When a Ga atom (bonded to 4 O at 1.79 to 1.86 Å) in amorphous InGaZnO4 of low density (5.53 g/cm³) (defect-free, quenched sample 7) is calculated with HSE06 on r2SCAN geometries (remark: such values missed their lab check; a learned potential made the glass; the sign means little, as η is near 1), the C_Q(⁷¹Ga) is 19.5 MHz.
When the reaction Si-O + H2O → Si-OH + H-O of one molecule with one Si-O bond in low-density a-SiO2 (at one 1.63 Å bond picked as typical, with the attacked Si bonded to 4 O, and the leaving O to 2 Si at an angle of 136° to the bond, with the molecule beside it, before it reacts) is calculated with r2SCAN+rVV10 (remark: the glass is a bond-switching model), the distance between the attacked Si and the leaving O is 1.63 Å, the distance from the molecule-derived O to the attacked Si site is 3.32 Å, the distance between the attacking molecule's oxygen and the transferring hydrogen is 0.97 Å and the distance between the leaving O and the transferred H is 2.97 Å.
We ran rev-vdW-DF2 on a van der Waals stack of two oppositely oriented HfS2 monolayers in the AbC AcB arrangement (at -2% biaxial strain, sites lettered from the bottom, anions in capitals) (remark: not checked against measurements) and found that its out-of-plane potential difference (top minus bottom, in vacuum) is 66.6 mV, its interlayer shear mode (SM) frequency for rigid layers is 13.5 cm^-1, its layer-breathing mode (LBM) frequency for rigid layers is 32.1 cm^-1 and its mean on-site electrostatic potential of the top layer with respect to that of the bottom layer is 55.8 mV.
When Mg substituting for Si at the 30° Shockley partial in silicon (Fd-3m, no. 227) (Burgers vector 1/6⟨112⟩, line along ⟨110⟩, glide plane (111), core structure: glide set, with its core atoms paired along the line, one defect per 15.4 Å of line) is calculated with r²SCAN (remark: this method missed its lab check), the binding energy to the dislocation (positive = attractive) for a mid-gap Fermi level, charge state 0 at the core and -1 in the bulk is 0.99 eV, the defect–dislocation binding energy for q = 0, positive for attraction is 1.11 eV, the defect–dislocation binding energy for q = -1, positive for attraction is 0.94 eV and the defect–dislocation binding energy for q = -2, positive for attraction is 0.75 eV.
We ran PBE0-D3(BJ)//ωB97X-D3(BJ) on the gas-phase dissociative ionization e⁻ + Hf(MeCp)2Me → Hf(MeCp)Me + MeCp⁺ + 2 e⁻ (remark: not checked against measurements; a ground state's spin is unsure) and found that its thermodynamic energy threshold E_thr at 0 K is 12.57 eV.
When interstitial C (C_i) in tetragonal hafnia (with the pure elements as reservoirs) is calculated with r2SCAN with HSE06 band edges (remark: a lower state may be missing; not checked against measurements), the defect formation energy at mid-gap is 4.28 eV and the favoured charge state with the Fermi energy at the middle of the band gap is 4 e.
We ran vdW-DF2 on MgCp2 adsorbed on Mo(110), with half a layer of O in threefold hollows (2×1) (coverage 0.89 per nm², intact) (remark: partly dissociated, with a bond stretched by over 18%) and found that its min. d(Mg–O), adsorbate Mg to surface O is 2.05 Å.
When gas-phase negative ion formation via e⁻ + CHF2Br → CHF2⁻ + Br is calculated with CCSD(T)//ωB97X-D3(BJ) (remark: not checked against measurements), the thermodynamic energy threshold E_thr at 0 K is 2.22 eV.
We ran HSE06 on Sb substituting for Al (Sb_Al) in corundum (aluminum oxide) (charge +2) and found that its distance between Sb and its 3 nearest O neighbours is 1.92 Å, its stretching force constant between antimony and each of its 3 nearest oxygen atoms is 18.9 eV/Å², its Sb–O distance (4th to 6th nearest O atoms) is 1.99 Å and its Sb–O stretching force constant for the 4th to 6th nearest O atoms is 11.4 eV/Å².
We ran harmonic transition-state theory on rev-vdW-DF2 on the ligand dissociation step Ru[C(CH2)3](CO)2(ad) → Ru(CO)2(ad) + C(CH2)3(ad) at the (0001) face of Ru (tmm: trimethylenemethane) (remark: this method missed its lab check on barriers; the saddle has no imaginary mode on a rigid slab) and found that its log10 of the forward rate constant in s⁻¹ at 200 °C is 7.5, its log10 of the forward rate constant in s⁻¹ at 300 °C is 8.4, its log10 of the forward rate constant in s⁻¹ at 400 °C is 9.1 and its log10 of the reverse reaction rate per site in s⁻¹ at unit coverages and 300 °C is 5.0.
We ran PBE0-D3(BJ)//ωB97X-D3(BJ) on the gas-phase dissociative ionization e⁻ + SiBr(NMe2) → Si(NMe2)⁺ + Br + 2 e⁻ (remark: not checked against measurements) and found that its thermodynamic energy threshold E_thr at 0 K is 10.32 eV.
We ran HISS on an O vacancy near the interface of amorphous Al2O3 on bixbyite In2O3(001) (2.4 Å into the bixbyite In2O3 from interface 1, at a site bonded to 4 In) (remark: one site in one model; the same calculation in HSE06 missed its lab check) and found that its defect effective U parameter centered on charge state +1 is -0.18 eV.